KSnAs in P63mc was studied in r2SCAN+rVV10, where its average second-order on-site IFC of K atoms equals 31 N/m, its average second-order on-site IFC of Sn atoms equals 112 N/m and its average second-order on-site IFC of As atoms equals 115 N/m.